Calculated properties

| Compound | Space group | System | Method | Remark | Result | expt. |
|---|---|---|---|---|---|---|
| HfS2Se4Sn2 | Cm | - | r2SCAN+D3(BJ) | - | ΔE_f -0.83 eV/atom | - |
| CsRbAgSbI6 | P4mm | - | PET-MAD-S 1.6 (machine-learned potential) | - | ΔE_f -1.05 eV/atom | - |
| Al6CIn3N8 | P1 | far pair | r2SCAN+D4 | - | net μ_spin per cell 2 μ_B; largest single-site spin moment (m_max) 0.391 μ_B | - |
| BiSbTe3 | R3m | sheet, 1 layer | r2SCAN+rVV10 | doubtful | ionization potential 5.23 eV | - |
| alpha-cristobalite silica(001) surface | - | 15.8 Å film | HSE06@PBE | - | ionization potential 9.47 eV | SiO2 (amorphous): ionisation energy 9.4 eV |
| zinc-blende Si0.5Ge0.5(110) surface | F-43m | 4.0 Å film, hydrogen-capped | r2SCAN meta-GGA | - | ionization potential 5.19 eV | - |
| cubic indium nitride | - | - | HSE06 hybrid DFT | - | theoretical min. direct gap 0.388 eV | band gap 0.61 eV (zincblende, direct) |
| Fe3Ni2Pt(100) surface | Cmmm | 7.3 Å film | GGA-PBE | - | work function 4.68 eV | - |